Computed values

## h-magnesium oxide
DFT (r2SCAN) results
static k value: 6.9
experimental value: MgO (Fm-3m): static permittivity = 9.65

## Ba3Te2S (space group P-3m1)
r2SCAN and r2SCAN+rVV10 results
static k value: 12.0

## Cs<sub>3</sub>TaS<sub>4</sub> (space group Pnma)
r2SCAN and r2SCAN+rVV10 results
static k value: 7.1

## CrAsTe (space group P213)
r2SCAN and PBEsol+U results
static k value: 22.9

## europium(II) thiocyanate (space group C2/c)
r2SCAN and HSE06 results
static k value: 6.5

## Y<sub>2</sub>NiPdO<sub>6</sub> (space group P2<sub>1</sub>/c)
r2SCAN+U and HSE06 results
static k value: 15.6

## manganese bromide (space group R-3m)
r2SCAN+U+rVV10 and HSE06 results
static k value: 7.2

## calcium dichromate (space group P2<sub>1</sub>)
DFT (r2SCAN) results
static k value: 6.0

## LiMoO<sub>2</sub>(PO<sub>4</sub>) (space group P2<sub>1</sub>/c)
DFT (r2SCAN) results
static k value: 9.4

## SrCuScSe<sub>3</sub> (space group P2<sub>1</sub>/m)
DFT (r2SCAN) results
static k value: 15.9

## indium(III) bromide (space group C2/m)
r2SCAN and r2SCAN+rVV10 results
static k value: 7.0

## Cd(C2H6OS)2(SCN)2 (space group P-1)
r2SCAN and r2SCAN+rVV10 results
static k value: 4.5

## WO2F2 (space group Cmcm)
r2SCAN and r2SCAN+rVV10 results
static k value: 8.6

## CsTmZnSe<sub>3</sub> (space group Cmcm)
r2SCAN and r2SCAN+rVV10 results
static k value: 10.3

## orthorhombic epsilon-gallium(III) oxide
DFT (r2SCAN) results
static k value: 17.1
experimental value: Ga2O3 (C2/m): static permittivity = 10 (approximate)

## lithium hexahydroxoplatinate(IV) (space group P-3)
r2SCAN and r2SCAN+rVV10 results
static k value: 8.2